formula, space group, system, theory, substitutional energy [eV]
vanadium aluminium carbide MAX phase, No. 194, "substitutional W on the vanadium site, 1 in 16", GGA-PBEsol, 0.75